Simulation summary

compound & symmetry & functional & result \\
\hline
Fe3AlO6 & R3 & DFT-HSE06 & calculated minimum direct band gap 3.47 eV \\
AgYTe2 & P3m1 & DFT-HSE06 & calculated band gap Eg 1.78 eV \\